[PBEsol+D3] ordered CdTe0.75Se0.25 (space group P-43m, #215), +1.6% biaxial strain in the (001) plane: calculated VBM–CBM gap = 0.4 eV
[hybrid DFT (HSE06)] Ru2CoPt4Cu (space group P4/mmm, #123), -1.5% biaxial strain in the (001) plane: calculated VBM–CBM gap = 0.0 eV
[DFT (PBEsol)] SrHg5P4 (space group P-3m1, #164): calculated VBM–CBM gap = 0.0 eV
[GFN1-xTB (tight binding)] ZrNbSe4 (space group P2/m, #10), -3% uniaxial strain along [001] (remark: doubtful: it relaxed to a cell whose proportions differ from the given one's by over 8%): calculated VBM–CBM gap = 0.0 eV